| crystal | space group | theory | result |
|---|---|---|---|
| monoclinic uranium titanium bromide (UTiBr6) | C2/m, monoclinic | r2SCAN+U+rVV10 | avg. Bader charge (U) 2.17 e; avg. Bader charge (Ti) 1.58 e; avg. Bader charge (Br) -0.63 e |
| trigonal NaPtAtO6 | P312, trigonal | HSE | calculated energy gap 1.9 eV |
| Ca4Pd3Au | P4/mmm | r²SCAN | imaginary part of the interband dielectric function at 0.5 eV 30; imaginary part of the interband dielectric function at 0.75 eV 35; imaginary part of the interband dielectric function at 1 eV 54; imaginary part of the interband dielectric function at 1.25 eV 35; imaginary part of the interband dielectric function at 1.5 eV 20; imaginary part of the interband dielectric function at 2 eV 7.8 |
| orthorhombic intermetallic Sr2AgZn3 | Imm2, orthorhombic | r²SCAN | calculated energy gap 0.0 eV |
| triclinic intermetallic Mo3Rh2Pt2 | P-1, triclinic | r²SCAN | unscreened intraband plasma energy 4.56 eV; smallest eigenvalue of the unscreened plasma frequency tensor 3.80 eV; lowest-energy plasmon 12.51 eV; plasmonic quality factor −ε_1/ε_2 at 633 nm 0.17; solar absorptance α_s (opaque) 30 %; daylight transmittance of a 10 nm film 10 % |
| cubic thorium ruthenium carbide (Th11Ru12C18) | I-43m, cubic | r²SCAN | avg. Bader charge (Th) 2.00 e; avg. Bader charge (Ru) 0.00 e; avg. Bader charge (C) -1.23 e |
| monoclinic intermetallic La3YCo | C2/m, monoclinic | r²SCAN | formation energy per atom 0.0 eV atom⁻¹ |
| SiAsPo3 | R-3 | r2SCAN+rVV10 | arsenic 4s density of states at the Fermi energy per eV per arsenic atom 0.00; arsenic 4p density of states at the Fermi energy per eV per arsenic atom 0.00; silicon 3p density of states at the Fermi energy per eV per silicon atom 0.00; polonium 6p density of states at the Fermi energy per eV per polonium atom 0.001 |
| hexagonal intermetallic YbZnPb | P63mc, hexagonal | r²SCAN | optical dielectric constant (real part, 633 nm) 25; imaginary relative permittivity (2nk) at 633 nm 23 |
| tetragonal intermetallic TaV4Fe5 | P4/mmm, tetragonal | r²SCAN | stiffness coefficient c11 237 GPa; stiffness coefficient c12 63.0 GPa; stiffness coefficient c13 78.4 GPa; stiffness coefficient c33 231 GPa; stiffness coefficient c44 91.1 GPa; stiffness coefficient c66 84.8 GPa |
| tetragonal KPaO2S | P4mm, tetragonal | r²SCAN | electron effective mass in the ab plane 9.7 m0; electron m* (∥ c) 14 m0 |
| PdTeCl2 | P-1 | r2SCAN+rVV10 | m*_e (∥ layers) 0.61 m0; density of states effective mass for electrons 1.2 m0; CB effective density of states at 300 K 3.3e+19 cm^-3; energy offset of the second conduction band from the first 0.62 eV; effective mass of a hole (m*_h) 1.8 m0; m_h* (∥ layers) 2.1 m0 |